Calculated properties

Crystal & Case & Theory & Remark & Bader charge of the reacting Si atom at the transition state [e] & Bader charge of the reacting Cl atom at the transition state [e] \\
\hline
Si-H/NH-terminated β-Si3N4(0001) at 6.0 and 6.0 nm⁻² respectively & etch step (*N)2(*NH)SiH + HCl(g) → (*N)2(*NH)SiCl + H2(g) (HCl replacing H), 1.50 nm² cell & r2SCAN+rVV10 & charges from the smooth valence density & 3.03 & -0.68 \\